Computed values

Mo3ReS4Te4 (Pm) / rev-vdW-DF2 / formation enthalpy -0.44 eV/atom